Computed values

NH2NH adsorbed on Ru(0001) precovered with 1.9 (EtCp) per nm², 1.59 nm² cell by rev-vdW-DF2 → closest N(ads)–Ru(surf) contact 2.12 Å, intramolecular N–H bond length of the adsorbed species 1.03 Å, nitrogen–nitrogen bond length in the adsorbate 1.45 Å